Simulation summary

Task: estimate the GGA-PBEsol result for Ta₁₁NbCr₄ (Pm3̄m).
Answer: calculated band-gap energy 0.0 eV